interstitial fluorine in amorphous InGaZnO₄ (at a site where it rests at charge -1 as a fluoride ion, with F bonded to Zn at 1.96 Å, Ga at 2.00 Å, Fermi level at the conduction band minimum, against ½F2) was studied in DD-PBE0 (remark: a learned potential made the glass; not checked against measurements; one site in one model), where its formation energy in charge state -1 equals -3.77 eV. Within RPBE//rev-vdW-DF2, Ru(CH₃)Cl(CO)₃ adsorbed on the Ru (0001) facet (remark: the same calculation in rev-vdW-DF2 missed its lab check) is found to have a ΔE_form, energy zero set by solid Ru and CH₄, H₂O, HCl and H₂ gases of 5.17 eV. Within RPBE//rev-vdW-DF2, PFO adsorbed on the Mo (110) facet (remark: the same calculation in rev-vdW-DF2 missed its lab check) is found to have a formation energy referenced to gas-phase H₂O, PH₃, HF and H₂ of -2.09 eV. NH adsorbed on the Rh (111) facet was studied in RPBE//rev-vdW-DF2 (remark: the same calculation in rev-vdW-DF2 missed its lab check), where its formation energy with NH₃(g) and H₂(g) as reference states equals 0.26 eV.